low-density a-InGaZnO4 (ρ = 4.75 g/cm³), H atom (neighbours Zn at 1.78 Å (which has 3 O); nearest O at 2.42 and 2.65 Å; H at 2.17 Å) with the most spin in its sphere at an O vacancy holding two H (charge +1; as two H on metals; the missing O was bonded to 1 In and 3 Zn; nearest metals Zn at 1.8 Å, In at 2.0 Å, Zn at 2.1 Å, Zn at 3.0 Å and Zn at 3.1 Å) by LAK on r²SCAN geometries (remark: a learned potential made the glass; the structure isn't a minimum in HSE06; this form is never the stable one in HSE06) → Ns↑ − Ns↓ in the atom's PAW sphere 0.274 electrons